- K4AgAuSbP (Cm, no. 8): SevenNet-0 (machine-learned potential) lowest optical phonon frequency at Γ (imaginary shown as negative) 40.35 cm⁻¹
- AsTaBr8 (P2/m, no. 10): r2SCAN+D3(BJ)-ATM lowest optical phonon frequency at Γ (imaginary shown as negative) -71.05 cm⁻¹